DFT results

## (101̄4) trigonal Tl₃ScIn₂Se₆ surface [P3̄m1]
r²SCAN+rVV10 results
surface energy: 0.39 J/m2